Computed values

rock-salt NbC [Fm-3m] was studied in MACE-MPA-0 (machine-learned potential), where its aggregate compressional wave velocity VP equals 8.639 km s⁻¹, its speed of sound (shear waves, polycrystal) equals 4.806 km s⁻¹ and its ΘD (elastic) equals 707.9 K. Experimentally, NbC (Fm-3m) has a Debye temperature of 637 K (NaCl type, 298 K, diffraction, X-ray Debye-Waller factors).